First-principles data

HSE06 gives oxygen vacancy with incorporated chlorine near the interface between amorphous SiO$_{2}$ and the amorphous InGaZnO$_{4}$ beneath it (z = 0.8 Å into amorphous InGaZnO$_{4}$, with z = 0 at interface 1) (remark: one site in one model) a total spin magnetisation in charge state +1 of 0.00 μB, a closest-neighbor bond length of the Cl atom, to Si, charge state +1 of 2.137 Å and an IAO atomic charge of Cl for the defect in charge state +1 of -0.17 e.